Simulation summary

hexagonal GaYO3 in P63cm, No. 185, neutral oxygen vacancy (V_O), oxygen-rich environment
functional: r2SCAN
defect formation enthalpy ΔH_f: 4.86 eV

LaRh3B2 in C2/m
functional: r2SCAN
mass density: 8.98 g/cm^3
E_hull (compound itself excluded from the hull): 201 meV/atom
cohesion energy: 5.98 eV atom⁻¹
density of states at the Fermi level: 0.23 per eV per atom